First-principles data

Br6 Cs2 Li1 Sc1 [Fm-3m], compare: structure by RPBE against the same structure → ΔE (RPBE) relative to the lower-lying structure in the trial report 23 meV per atom
K1 Mn1 Sb2 Zn1 [I-4m2] by DFT-r2SCAN → V/N 28.0 Å³/atom
CuSO4·H2O [C2/c] by r2SCAN+rVV10 (remark: the magnetic order is undecided) → magnetization M 0.00 μ_B/atom
Li5TcO6 [C2/m] by DD-r2SCANH with spin-orbit coupling → DD-r2SCANH minimum direct gap minus fundamental gap 0.12 eV
Pd5 Si1 Sm1 [P4/mmm] by DFT-PBE → calculated density 9.91 g cm⁻³, DOS(E_F) 0.14 per eV per atom
C6H12PON3 [R3m] by r2SCAN+D4 → ΔH_f -0.18 eV atom⁻¹
C54 TiSi2 [Fddd] by DFT-r2SCAN → calculated density 4.12 g cm⁻³, energy above the lowest-energy combination of other phases 25 meV per atom, DOS(E_F) 0.36 per eV per atom; vs experiment: density 4.04 g/cm³ (C54)
SrZnBiSb [Pnma] by DFT-r2SCAN → ΔH_f -0.63 eV atom⁻¹
F4 Mn1 Pd1 [P2] by r2SCAN+U → calculated density 4.94 g cm⁻³, energy above the lowest-energy combination of other phases 29 meV per atom
Br2 I1 Ti1 [Cmcm], bands: r2scan by DFT-r2SCAN → frontier d-band width W 1.02 eV, largest hopping integral in the frontier d bands 0.147 eV, dimensionality of the strong-hopping network 2, energy spread of the frontier d-orbital levels 0.12 eV
Hg1 O2 Rb2 [I4/mmm] by DFT-r2SCAN → modulus of elasticity in shear 13 GPa, modulus of elasticity in tension 33 GPa
Br2 Cl1 Nb1 O1 [C2] by r2SCAN+rVV10 → calculated density 4.01 g cm⁻³, energy above the lowest-energy combination of other phases -1 meV per atom, atomization energy per atom 4.48 eV atom⁻¹
Cs1 Cu2 F9 Ni1 [Cmmm] by DFT-r2SCAN → calculated density 4.63 g cm⁻³, energy above the lowest-energy combination of other phases 3 meV per atom, atomization energy per atom 3.70 eV atom⁻¹, DOS(E_F) 0.50 per eV per atom
Au3 S3 Sb1 [R3c] by DFT-r2SCAN → theoretical band gap 1.54 eV
Ba2BiCoO6 [I4/mmm] by r2SCAN+U → V/N 14.1 Å³/atom
Al1 B2 Fe2 [Cmmm] by DFT-r2SCAN → calculated density 5.88 g cm⁻³, energy above the lowest-energy combination of other phases -62 meV per atom, atomization energy per atom 5.37 eV atom⁻¹, DOS(E_F) 0.13 per eV per atom